First-principles data

PBEsol on r2SCAN geometries gives amorphous As2Se3 with one added Co atom (0 charge state, average over supercells) (remark: not checked against measurements; a learned potential made the glass; the guest binds to a flaw of the glass in some cells; a lower path may be missing) a barrier to migrate 10 Å from its lowest site of 1.55 eV.